Simulation summary

1. adsorbed oxygen on a single-layer Ru skin on Ir(111): the mean of r2SCAN and BEEF-vdW O adsorption energy at 1/4 ML coverage -2.89 eV, incremental adsorption energy of O from 1/4 to 1/2 ML coverage -2.31 eV, differential O chemisorption energy (1/2 → 1 ML) -1.78 eV, work function change at 1/4 ML 0.17 eV, perpendicular O–substrate stretch at θ = 1/4 ML 480 1/cm, energy change on swapping the surface and subsurface layers under oxygen 0.19 eV per atom
2. oxygen on Zr(0001), after 147 L of O2 at 400 K: kinetic Monte Carlo on r2SCAN (VASP) atomic oxygen coverage Θ 0.87 ML
3. a-Ti₀.₅₀(Si,Ge)0.50/Si₀.₅Ge₀.₅ (contact sample 3, dopant: B on Ge, plane 4, site 3, NN: 3 Ge, 1 Si): r2SCAN (VASP, unrelaxed) segregation energy relative to the bulk -0.16 eV, change in electron Schottky barrier height 0.622 eV
4. Mo Σ11(332) with S_i at GB site 2: r2SCAN (our DFT code, on a learned potential's structure, grain ang: 16, mesh ang: 45, relaxed ang: 11) segregation energy normalised per defect -2.45 eV
5. H₃Si–SiHCl₂ bond insertion by Al(OH): CCSD(T) at the basis limit insertion barrier ΔE‡ 119.20 kJ mol⁻¹, ΔE_rxn -66.60 kJ mol⁻¹
6. O adsorbed on monolayer Ru on Pt(111) after exposure to 30 L of O₂ at 200 K: r2SCAN (VASP) chemisorption energy of the last oxygen atoms added -2.41 eV, average adsorption energy per O atom -2.88 eV
7. O hopping along O-Si⁴⁺-O in amorphous SiO2, model D (around 80: Si-O-Si 128° and 124°): HSE06 (CP2K, on a learned potential's structure) defect formation energy relative to the atom in c-Si 4.17 eV
8. O* on strained Cu(111) (ε = +2.7%): RPA (GPAW, free layers: 2, k points: 16, layers: 4) O adsorption energy at 1/4 ML coverage -1.63 eV, incremental adsorption energy of O from 1/4 to 1/2 ML coverage -0.26 eV